Calculated properties

HoCoC2 [Amm2] was studied in r2SCAN, where its nearest neighbours (C–C) equals 1.38 Å, its nearest neighbours (Co–C) equals 1.92 Å and its nearest neighbours (Ho–C) equals 2.61 Å.
Ta3Nb4Ni6 [R-3m, No. 166] was studied in r2SCAN, where its nearest neighbours (Ni–Ni) equals 2.41 Å, its nearest neighbours (Ta–Ni) equals 2.54 Å and its nearest neighbours (Nb–Nb) equals 2.57 Å.
Within r²SCAN+rVV10, PtTe2 (platinum ditelluride) [Pnma, No. 62] is found to have a nearest neighbours (Pt–Te) of 2.69 Å.
Within r²SCAN+rVV10, C17H14Cl2O3 [P-1, No. 2] is found to have a nearest neighbours (C–H) of 1.08 Å, a nearest neighbours (C–O) of 1.23 Å, a nearest neighbours (C–C) of 1.35 Å and a nearest neighbours (C–Cl) of 1.74 Å.
InPS4 [P21/c, No. 14] was studied in r²SCAN+rVV10, where its nearest neighbours (P–S) equals 2.05 Å and its nearest neighbours (In–S) equals 2.47 Å.
Ti3AgN [Cmcm, No. 63] was studied in r2SCAN, where its nearest neighbours (Ti–N) equals 2.05 Å and its nearest neighbours (Ti–Ag) equals 2.75 Å.
Na3CePu2Se6 [C2/m] was studied in r²SCAN+rVV10, where its nearest neighbours (Pu–Se) equals 2.93 Å, its nearest neighbours (Ce–Se) equals 2.97 Å and its nearest neighbours (Na–Se) equals 3.02 Å.
Within r²SCAN+rVV10, WS8Cl6 [P-1, No. 2] is found to have a nearest neighbours (S–S) of 2.05 Å and a nearest neighbours (W–Cl) of 2.28 Å.
Within r²SCAN+rVV10, C12H13NO2 [P21, No. 4] is found to have a nearest neighbours (C–H) of 1.08 Å, a nearest neighbours (C–O) of 1.21 Å, a nearest neighbours (C–C) of 1.39 Å and a nearest neighbours (C–N) of 1.40 Å.
CuAu12Zn7 [R-3] was studied in r2SCAN, where its nearest neighbours (Cu–Au) equals 2.61 Å and its nearest neighbours (Au–Zn) equals 2.65 Å.
Within r2SCAN, MnRh3Ga4 [P4/mmm, No. 123] is found to have a nearest neighbours (Rh–Ga) of 2.58 Å and a nearest neighbours (Mn–Ga) of 2.65 Å.
YSc3Pd8Sn4 [R-3m] was studied in r2SCAN, where its nearest neighbours (Sc–Pd) equals 2.68 Å, its nearest neighbours (Pd–Sn) equals 2.77 Å and its nearest neighbours (Y–Pd) equals 2.98 Å.
Within r2SCAN, CaIrAs [Cmcm] is found to have a nearest neighbours (Ir–As) of 2.57 Å and a nearest neighbours (Ca–As) of 2.99 Å.
Sr3Pt4Zn7 [C2/m, No. 12] was studied in r2SCAN, where its nearest neighbours (Pt–Zn) equals 2.53 Å, its nearest neighbours (Zn–Zn) equals 2.65 Å and its nearest neighbours (Sr–Pt) equals 3.10 Å.
Mg2CrI6 [C2/m] was studied in r²SCAN+U+rVV10, where its nearest neighbours (Cr–I) equals 2.78 Å and its nearest neighbours (Mg–I) equals 2.90 Å.
Within r²SCAN+rVV10, RbErGeBr6 [P312, No. 149] is found to have a nearest neighbours (Er–Br) of 2.76 Å, a nearest neighbours (Ge–Br) of 2.80 Å and a nearest neighbours (Rb–Br) of 3.36 Å.
ScPd4In3 [I4/mmm, No. 139] was studied in r2SCAN, where its nearest neighbours (Pd–In) equals 2.83 Å and its nearest neighbours (Sc–Pd) equals 2.83 Å.
Within r2SCAN, La2Ru4Ge3P [P4mm] is found to have a nearest neighbours (Ru–P) of 2.34 Å, a nearest neighbours (Ru–Ge) of 2.42 Å, a nearest neighbours (La–Ru) of 3.26 Å and a nearest neighbours (La–Ge) of 3.29 Å.
Within r2SCAN, RbPaPuO6 [Imma, No. 74] is found to have a nearest neighbours (Pu–O) of 2.04 Å, a nearest neighbours (Pa–O) of 2.13 Å and a nearest neighbours (Rb–O) of 3.16 Å.
Within r2SCAN, RaSbO2Br [Cmcm, No. 63] is found to have a nearest neighbours (Sb–O) of 2.09 Å, a nearest neighbours (Ra–O) of 2.82 Å and a nearest neighbours (Ra–Br) of 3.36 Å.
Ti2Ta3B6 [Cmmm, No. 65] was studied in r2SCAN, where its nearest neighbours (B–B) equals 1.81 Å, its nearest neighbours (Ti–B) equals 2.32 Å and its nearest neighbours (Ta–B) equals 2.38 Å.
Within r2SCAN, Ti4NbC3N2 [R-3m, No. 166] is found to have a nearest neighbours (Ti–C) of 2.13 Å, a nearest neighbours (Ti–N) of 2.16 Å and a nearest neighbours (Nb–C) of 2.22 Å.
Within r2SCAN, K2TlF5 [Pnma, No. 62] is found to have a nearest neighbours (Tl–F) of 2.15 Å and a nearest neighbours (K–F) of 2.63 Å.
SiP2Se6 [R3, No. 146] was studied in r²SCAN+rVV10, where its nearest neighbours (P–P) equals 2.19 Å, its nearest neighbours (P–Se) equals 2.21 Å and its nearest neighbours (Si–Se) equals 2.48 Å.